{"compound": "monoclinic intermetallic Nb₃WMo₆(010) surface", "space_group": "No. 11", "system": "9.0 Å film", "method": "DFT-r2SCAN", "workfunction [eV]": 4.5}
{"compound": "orthorhombic Au₃SbBi₂(100) surface", "space_group": "No. 63", "system": "13.6 Å film", "method": "DFT-r2SCAN", "workfunction [eV]": 4.2}
{"compound": "SrCd2Ge2", "space_group": "I4/mmm", "system": "(100) surface, 6.7 Å film", "method": "DFT-HSE06", "workfunction [eV]": 3.9}
{"compound": "tetragonal intermetallic YRhAu₂(100) surface", "space_group": "No. 139", "system": "8.0 Å film", "method": "DFT-r2SCAN", "workfunction [eV]": 3.9}